Calculated properties

According to PBEsol, IrPtSi2 [Pmn21] has a theoretical band-gap energy of 0.00 eV.